Calculated properties

cubic Cu₄Zr₃Pd in Im-3m, no. 229 by DFT-r2SCAN (remark: doubtful: it includes the strain energy of another functional's geometry) -> ΔE_mix vs. Pm-3m CuZr and Pm-3m CuPd 12.41 meV per atom